First-principles data

With LDA on r2SCAN geometries, we obtain for the superlattice extrinsic stacking fault on (111) in Ni3Si [Pm-3m] (with a shift of 1/3[-1-12] on each of two neighbouring planes) (remark: the same calculation in r2SCAN missed its lab check) a fault energy per unit area of 454 mJ/m².
With PBEsol (partly with r2SCAN force constants) + T-matrix and Boltzmann transport, we obtain for phosphorus on the zinc site in zinc oxide (q = +3, without phonon-carrier scattering, orientational average) (remark: the same calculation in r2SCAN missed its lab check on dopants that give free carriers; the defect's scattering is probably a little low) a lattice thermal conductivity (LTC) with 1 × 10^17 defects/cm^3 at T = 300 K of 46.3 W/(m K), a lattice thermal conductivity at 300 K for a defect concentration of 1 × 10¹⁸ cm⁻³ of 45.3 W/(m K), a κL at 300 K with 1 × 10¹⁹ defects/cm³ of 38.9 W/(m K), a lattice thermal conductivity at 300 K for a defect concentration of 1 × 10²⁰ cm⁻³ of 22.3 W/(m K) and a κph (T = 300 K, n_def = 1 × 10²¹ cm⁻³) of 8.65 W/(m K).
With DFT (r2SCAN), we obtain for a Ga atom (bonded to 4 O at 1.80 to 1.88 Å) in amorphous In-Ga-Zn oxide (In:Ga:Zn = 1:2:1) (defect-free, quenched sample 4) (remark: such values missed their lab check; a learned potential made the glass) a quadrupole interaction constant C_Q of the ⁷¹Ga nucleus of -21.9 MHz and an EFG asymmetry parameter η of 0.24.
Calculations on the reaction HfI4 → HfI3* + I* at a full inhibitor layer of aniline (bound by aniline → C6H6N* + ½ H2; 1.9 per nm²), less one molecule per cell, on bare Ru(0001) (1.57 nm² cell) with r2SCAN+rVV10 (remark: other bonds change too) yield a reacting Hf–I bond distance at the saddle point of 3.29 angstrom and a reacting I–Ru bond distance at the saddle point of 2.74 angstrom.
Calculations on C49-titanium disilicide (single-crystalline, (110) top surface, in-plane current with I ⟂ [001], specularity parameter p = 0 at all surfaces) with r2SCAN + a Boltzmann size-effect model (remark: not checked against measurements; its bulk resistivity comes from a calculation that missed its lab check) yield a resistivity of a 5 nm wide square wire at 295 K of 129 μΩ cm, a resistivity of a 10 nm wide square wire at 295 K of 82.9 μΩ cm and a resistivity of a 20 nm wide square wire at 295 K of 58.8 μΩ cm.
With hybrid DFT (HSE06), we obtain for a Si dangling bond (backed by three O) with added H near the interface of SiO2 on Si(001) (model 2) (2.6 Å into the amorphous SiO2 from interface 1) (remark: one site in one model; shallow levels aren't counted; a lower structure may be missing) a stable defect charge state q from VBM to CBM of Si of 0.00 e.
Calculations on MoCl5 adsorbed on a full inhibitor layer of bis(dimethylamino)dimethylsilane (bound by SiMe2(NMe2)2 → SiC4H12N* + C2H6N*; 1.1 per nm²), less one molecule per cell, on bare TiN(100) surface (A = 1.78 nm² per cell) with rev-vdW-DF2//r2SCAN+rVV10 (remark: not checked against measurements) yield a molecular adsorption energy, E(surface + molecule) − E(surface) − E(molecule) of -5.91 eV.
With HSE06 on r2SCAN geometries, we obtain for an In atom (neighbours O at 2.07, 2.07, 2.09, 2.12 and 2.50 Å; nearest metal Zn at 3.13 Å; 3.57 Å from the defect) at interstitial H (charge 0; as H on metal; nearest metals Zn at 1.7 Å, Zn at 1.7 Å, Zn at 2.6 Å, Zn at 2.8 Å and Zn at 2.9 Å) in amorphous In-Zn oxide (In:Zn = 1:5) (remark: a learned potential made the glass; this form is never the stable one in HSE06) a s-channel spin population in the atom's projector augmented-wave sphere of -0.001 electrons, a p-projected spin density integrated over the atomic PAW sphere of -0.001 electrons and an atomic d spin population ρd within the PAW radius of 0.001 electrons.
Calculations on Co5/Al(111) (putative global minimum, unreacted with the surface) with RPBE (remark: the same calculation in r2SCAN+rVV10 missed its lab check; a larger cell may hold a lower, longer shape; rests on an intact structure that is metastable against reacting with the surface) yield a detachment energy of one atom to an isolated adatom of 0.74 eV.
Calculations on a freestanding (011)-oriented monoclinic HfO2 (P21/c) thin film with a thickness of 8 cation layers (37 Å² surface cell, each side modified by 1 × (−3 O, +2 N)) with one-shot HSE06 on r2SCAN+rVV10 orbitals and geometries (remark: not checked against measurements; the k-mesh can miss a band edge) yield a VBM depth below the mean vacuum level of the two faces of 5.80 eV, an EA (average of both surfaces) of 1.47 eV and a calculated VBM–CBM gap (counting any surface states) of 4.34 eV.
Calculations on a surface Zn atom (bonded to 4 O; 2.5 Å below the adsorbate-free surface's top heavy atom) beside intact adsorbed InCl3 on amorphous InGaZnO4 with 6.9 OH per nm² (coverage 0.86 per nm²) with r2SCAN ΔSCF on r2SCAN+rVV10 geometries (remark: its lab check passed, but had no case like this; one small patch, and a learned potential made the glass; the surface is metastable, as it has a lower form; partly dissociated, with a bond stretched by over 18%; its calibration, in a metal, may not carry over; a bond of the surface opens) yield an EB(Zn 2p3/2) (adsorbate-free surface E_vac = 0, calibrated to one experimental line) of 1026.02 eV.
Calculations on a single Rh adatom at an A-type step on Rh(111) with 50% Cu in the edge row, at every other site with DFT (PBEsol) (remark: the added element's arrangement is assumed) yield a step-foot site energy referenced to the terrace of -1.157 eV.
Calculations on the reaction MoF* + H* → Mo* + HF* on Si-terminated Mo3Si(110) with harmonic transition-state theory on RPBE//rev-vdW-DF2 (remark: the saddle is only one stage's, and another may be higher; DFT didn't follow the whole path) yield a log10 of the forward rate coefficient in s⁻¹ per surface site at 200 °C, for unit coverages of the reactants of -1.9, a log10 of the forward rate coefficient in s⁻¹ per surface site at 300 °C, for unit coverages of the reactants of 0.8, a log10 of the forward rate coefficient in s⁻¹ per surface site at 400 °C, for unit coverages of the reactants of 2.6 and a log10 of the reverse rate constant in s⁻¹ at 300 °C, per site at unit coverages of 12.6.
Calculations on a-In-Ga-Zn-O (In:Ga:Zn = 2:3:1) containing an H_i defect (averaged across samples) with DD-PBE0 + transition-state theory with r2SCAN prefactors (remark: a learned potential made the glass; the activation energy is too high, to judge by measurements) yield a log₁₀(D / cm² s⁻¹) in charge state +1 at 100 °C of -19.7, a log₁₀(D / cm² s⁻¹) in charge state +1 at 200 °C of -15.9, a log₁₀(D / cm² s⁻¹) in charge state +1 at 300 °C of -13.4 and a log₁₀(D / cm² s⁻¹) in charge state +1 at 400 °C of -11.6.
With HSE06 ΔSCF on r2SCAN geometries, we obtain for an In atom (neighbours O at 2.06, 2.11, 2.27 and 2.46 Å; H at 1.70 Å; nearest metal Ga at 3.28 Å; 1.7 Å from the defect) at an O vacancy holding one H (charge -1; as H on metal; the missing O was bonded to 3 In and 1 Ga; nearest metals Ga at 1.6 Å, In at 2.2 Å, In at 2.4 Å, In at 2.5 Å and Ga at 3.4 Å) in amorphous In-Ga-Zn-O (In:Ga:Zn = 2:1:2) (remark: not checked against measurements; a learned potential made the glass; it may ionize in a larger cell; metals trap two of the electrons, and in HSE06 such forms are almost never as stable as charge +1; includes a lasting rearrangement of the glass; without the cell's charged background, about 0.2 eV higher per unit of positive charge) an EB(In 3d) − ⟨EB(In 3d, defect-free film)⟩ of -0.28 eV.
Calculations on a defect of charge +2 consisting of holes self-trapped as a peroxide in an amorphous oxide of indium, gallium and zinc in the atomic ratio 2:1:3 (mean value for sites at the upper edge of the valence band) with hybrid DFT (HSE06) (remark: a learned potential made the glass; not checked against measurements, and a related check on crystals missed) yield a trap depth Ec − Et (2+/0) of 1.43 eV and a trap level Et − Ev (2+/0) of 0.78 eV.
With transition-state theory on PBE0-D3(BJ), we obtain for the gas-phase reaction AlCl2(StBu) → AlCl2(SH) + Me2C=CH2 (remark: not checked against measurements) a lg(k∞/s⁻¹) at T = 200 °C of -6.7, a lg(k∞/s⁻¹) at T = 300 °C of -3.0 and a lg(k∞/s⁻¹) at T = 400 °C of -0.4.
Calculations on the reaction Sb (second layer) + Si (top layer) → Sb (top layer) + Si (second layer) (direct exchange between the top two layers; the two bonded atoms swap places directly, with no adatom or vacancy to help) on biaxially strained (+1.5%) clean Si(001)-(2×1) (A = 2.44 nm² per surface cell) with transition-state theory on HSE06-D3(BJ)//r2SCAN+rVV10 (remark: not checked against measurements; a bare dimer is flat rather than buckled in some state; its electronic state is in doubt; on this stretched face a flat dimer may be lower) yield a log10 of the rate coefficient for crossing the barrier, in s⁻¹, at 400 °C of 4.3, a log10 of the rate coefficient for crossing the barrier, in s⁻¹, at 600 °C of 6.4, a log10 of the rate coefficient for crossing the barrier, in s⁻¹, at 800 °C of 7.7 and a log10 of the rate coefficient for crossing the barrier, in s⁻¹, at 1000 °C of 8.5.
With scalar-relativistic LDA, we obtain for an isolated Fe⁰–Cd⁰ atom pair (lowest state identified, atoms colliding head-on, vs. initial relative kinetic energy) (remark: not checked against measurements) a minimum internuclear distance at a collision energy of 1 eV of 1.988 angstrom, a minimum internuclear distance at a collision energy of 3 eV of 1.841 angstrom, a minimum internuclear distance at a collision energy of 10 eV of 1.607 angstrom, a minimum internuclear distance at a collision energy of 30 eV of 1.358 angstrom, a minimum internuclear distance at a collision energy of 100 eV of 1.076 angstrom and a minimum internuclear distance at a collision energy of 300 eV of 0.828 angstrom.
Calculations on interstitial W in 4H-SiC [P63mc] (in its lowest form at each charge) with DFT (r2SCAN) (remark: not checked against measurements) yield an algebraically smallest eigenvalue of Pij, the elastic dipole tensor, in the 0 charge state (positive if the crystal expands) of 6.7 eV, an intermediate principal elastic dipole component, charge 0 (sign convention: positive = expansive) of 29.3 eV and a largest principal value of the elastic dipole tensor in charge state 0 (positive for lattice expansion) of 29.3 eV.
With r2SCAN+rVV10, we obtain for a free-standing (011) slab of polar orthorhombic (Pca21) Hf0.5Zr0.5O2 with 5 cation layers (P ∥ c, alternating Hf/Zr planes, unpassivated) (remark: not checked against measurements; it may have no barrier to the lower form; only metastable) a fraction of the bulk polar displacement present at the slab centre, along the bulk polar direction of 78 %, an absolute in-plane polar displacement of the cations with respect to the anions at mid-film of 0.243 angstrom and a polar displacement of cations relative to anions at the film center, toward the positive surface of 0.081 angstrom.
Calculations on interstitial H (charge -1; 1.1 Å into the amorphous Si3N4 from the interface; nearest its centre are H at 0.0 Å, Si at 1.5 Å and Si at 2.2 Å) in a stack of Si3N4 layer on the (001) surface of silicon with PBEsol on HSE06 geometries (remark: atoms' shifts narrowly missed their lab check; one small model of the interface) yield an initial-state shift in the 2p binding energy of one silicon atom caused by the defect centered 3.2 Å away of -0.61 eV, an initial-state shift in the 1s binding energy of one nitrogen atom caused by the defect centered 3.3 Å away of -0.55 eV, an initial-state shift in the 2p binding energy of one silicon atom caused by the defect centered 3.4 Å away of -0.23 eV and an initial-state shift in the 2p binding energy of one silicon atom caused by the defect centered 3.5 Å away of -0.31 eV.
With DFT (r2SCAN), we obtain for chlorine on the oxygen site paired with an oxygen interstitial in monoclinic zirconia [P21/c] (net charge -1, at the O lattice position having 3 Zr atoms 2.05 to 2.16 Å away) (remark: such values missed their lab check) an O 1s core-electron binding energy shift ΔCEBE referenced to defect-free bulk (initial-state model, mean of 2 atoms at a distance of 3.2 Å from the defect centre) of -0.33 eV, an initial-state O 1s core-level binding energy shift relative to the pristine crystal for an atom 3.3 Å from the defect center of -0.31 eV, an initial-state O 1s core-level binding energy shift relative to the pristine crystal for an atom 3.8 Å from the defect center of -0.25 eV, an initial-state O 1s core-level binding energy shift relative to the pristine crystal for an atom 3.9 Å from the defect center of -0.23 eV, an initial-state O 1s core-level binding energy shift relative to the pristine crystal for an atom 4.9 Å from the defect center of -0.30 eV and an initial-state O 1s core-level binding energy shift relative to the pristine crystal for an atom 5.6 Å from the defect center of -0.28 eV.
Calculations on Be17Ta2 [R-3m] (DFT-r2SCAN optimised crystal structure) with r2SCAN + spin-orbit coupling + Boltzmann transport with a constant mean free path (remark: the same calculation in r2SCAN missed its lab check) yield an apparent Hall density at T = 295 K based on the magnitude of the average RH of 2.20 ×10²² cm⁻³ and a carrier Hall mobility normalised to a mean free path of 1 nm at 295 K of 1.79 cm²/(V s).